We ran LDA on hexagonal calcium selenate (CaSeO$_4$) (P6$_2$22) and found that its V/N is 16 Å³/atom. When Li2CoVF7 (Imma) is calculated with PBE+U, the V/N is 12 Å³/atom.